At the LDA level, Cs2PbBr4 (1 0 0) [C2/m, No. 12] (thickness t = 6.2 Å) shows an E_vac − E_CBM of 2.38 eV.
According to r2SCAN+D3(BJ), a sheet of BiSbSeTe2 [Cm, No. 8] (1L) has an E_vac − E_CBM of 4.33 eV.
According to rev-vdW-DF2, a sheet of ordered HfS1.75Se0.25 [Cm, No. 8] (2L) (remark: doubtful) has an E_vac − E_CBM of 5.27 eV.
According to LDA, Cs2MgCl4 (0 0 1) [I4/mmm, No. 139] (thickness t = 8.4 Å) has an E_vac − E_CBM of 0.39 eV.
At the r2SCAN+D3(BJ) level, BaMg2O3 (1 0 0) [Immm, No. 71] (thickness t = 3.5 Å) shows an E_vac − E_CBM of 1.50 eV.
According to GGA-PBEsol, the (100) surface of RbMgMnCl6 [C2] (13.0 Å film) has an E_vac − E_CBM of 5.91 eV.
According to LDA, Sn3Ge4 (0 0 1) [C2/m, No. 12] (12.8 Å film with H-terminated surfaces) has an E_vac − E_CBM of 3.90 eV.
At the r2SCAN+rVV10+SOC level, the (010) surface of SrTaF7 [P21/m] (14.4 Å film) shows an E_vac − E_CBM of 3.68 eV.